| Crystal | Symmetry | Case | experiment | Method | Calculated VBM–CBM gap [eV] |
|---|---|---|---|---|---|
| stannite-type Cu₂HgSnSe₄ | - | -2% (001) biaxial strain | unstrained Cu2HgSnSe4 (tetragonal, I-42m): band gap = 0.17 eV | HSE06 hybrid DFT | 0.32 |
| WMo3Se8 | P-6m2 | - | - | DFT-LDA | 0.86 |
| NbRhNi₂ | P4/mmm | - | - | r2SCAN meta-GGA | 0.00 |
| Fr₃KBrCl₃ | Amm2 | - | - | r2SCAN meta-GGA | 4.62 |